First-principles data

* HfIr2 (Cmmm): RPA@r2SCAN enthalpy of formation -0.9 eV/atom
* rhombohedral MgPt3O8 (R-3m, #166): rVV10 enthalpy of formation -0.9 eV/atom
* Hf2ZrSnSe2S6 (Cm): SOGGA (remark: doubtful: it includes the strain energy of another functional's geometry) enthalpy of formation -1.2 eV/atom
* spinel magnesium indium selenide: HSE06 hybrid DFT enthalpy of formation -0.8 eV/atom